{"compound": "γ-indium monoselenide", "system": "two-dimensional crystal, 1 layer", "method": "PBEsol+D3", "ΔHf [eV per atom]": -0.44}
{"compound": "Pt4Cu5Al", "space_group": "P-1", "method": "MACE-MPA-0 (machine-learned potential)", "atomic volume [A^3/atom]": 13.6}
{"compound": "ilmenite-type zinc metagermanate", "system": "sodium at the germanium position (NaGe), 1 in 8", "method": "r2SCAN+D3(BJ)", "net spin magnetic moment per cell [μB]": 3, "largest local spin magnetic moment μ_spin [μB]": 0.421}
{"compound": "Y-Pt-In-Ga compound Y2Pt4InGa", "space_group": "P-3m1", "system": "(10-10) slab, 3.8 Å film", "method": "r2SCAN", "average nearest-neighbour interatomic distance [angstrom]": 2.643, "slab thickness d between the centres of the outermost atoms [angstrom]": 2.328, "closest atom–atom distance [angstrom]": 2.624}
{"compound": "Cs3GaF6 (cesium gallium fluoride)", "space_group": "R-3", "method": "r2SCAN+SOC", "remark": "doubtful: it includes the strain energy of another functional's geometry", "ΔHf [eV per atom]": -3.04}
{"compound": "W-Au-Sn compound WAu9Sn2", "space_group": "P1", "system": "close pair", "method": "HSE06", "average DOS within approximately ±0.4 eV of the Fermi level [states/eV per atom]": 0.319}
{"compound": "SmNi2B2C", "space_group": "I4/mmm", "system": "(100) slab, 7.2 Å film", "method": "PBEsol", "vacuum work function [eV]": 3.88}
{"compound": "Ca2Ag4ZnGa3", "space_group": "C222", "system": "In substituting for Ga (4-fold site), 1 in 9", "method": "LDA", "average DOS within approximately ±0.4 eV of the Fermi level [states/eV per atom]": 0.469}